Computed values

Cd(0001) on SnO2(110) (rutile structure) by r2SCAN+rVV10 -> spacing 2.30 Å